Computed values

[r2SCAN+rVV10] NH2/NH-terminated β-Si3N4(0001) (6.0 and 6.0 nm⁻², respectively), reaction N-H* + B(OMe)3 → N-B(OMe)2* + MeOH (first ligand exchange), simulation box cross-sectional area: 1.50 nm2: newly formed B–N bond distance in the final state = 1.42 angstrom